Simulation summary

| compound | space group | system | theory | result |
|---|---|---|---|---|
| EuPdGe3 (europium palladium germanide) | I4mm | constrained to the EuNiGe3 lattice | PBEsol | near-Fermi-level density of states (DOS, window half-width ≈ 0.2 eV) 0.598 states/eV per atom; degree of spin polarisation around EF 46.36 %; largest atomic spin magnetic moment 6.719 Bohr magnetons |
| Ni5SiAs | P4/mmm | -0.5% uniaxial strain along [001] | r²SCAN | softest optical mode frequency at q = 0 (negative if unstable) 149.0 cm⁻¹ |